Computed values

PBEsol + defect scattering theory predicts that P incorporated on the Ni sublattice in Ni2Si (space group Pnma, No. 62) (Ni 4c site with nearest-neighbor Si at 2.29 Å) (remark: not checked against measurements) has a residual resistivity in the dilute limit (averaged over directions) of 30.5 μΩ cm per at.%.